Calculated properties

Within HSE06, AlBPN (R3m, #160) is found to have a calculated band gap E_g of 1.54 eV.
ZnTiN2 (Cm, #8) was studied in r2SCANh, where its calculated band gap E_g equals 1.90 eV.
Within HSE06, Cu2Hg3SiS6 (P2_12_12_1, #19) is found to have a calculated band gap E_g of 1.64 eV.
Ba3Yb2Co2N4 (Pccn, #56) was studied in HSE06, where its calculated band gap E_g equals 0.00 eV.